Calculated properties

Compound  Space group  Functional  Result  measured
TaZr$_{2}$MnO$_{8}$  C2/m  r²SCAN+U  energy above hull 56 meV/atom; density 6.27 g/cm³; formation energy with spin-orbit coupling -3.221 eV/atom  -
Nd3Si2S8Br  C2/c  r²SCAN  shear modulus 19.6 GPa; Young's modulus 52.3 GPa; Poisson ratio 0.33; density 4.15 g/cm³; hydrostatic bulk modulus 49.9 GPa; universal anisotropy index 1.7  density = 4.261 g/cm³ (single crystal, calculated from the X-ray cell)
USr$_{2}$Tl$_{3}$S$_{6}$  C2/m  r²SCAN+rVV10  electron density of states mass 8.5 m_e; effective density of conduction states at 300 K 6.2e+20 per cm³; distance to the next conduction band of its spin 0.00 eV; hole density of states mass 21 m_e; effective density of valence states at 300 K 2.4e+21 per cm³; distance to the next valence band of its spin 0.21 eV  -
AgGdPbS$_{3}$  C2/m  HSE06  theoretical least direct gap 2.00 eV; theoretical band gap with spin-orbit coupling 1.81 eV  -